{"formula": "hexagonal TiS", "sg": "P63/mmc", "xc": "mBEEF", "DOS within ~0.4 eV of EF [states/eV per atom]": 0.609}